Simulation summary

According to r²SCAN, Li₆Zr₄S₁₁ (P1̄) has a static k value of 49.7.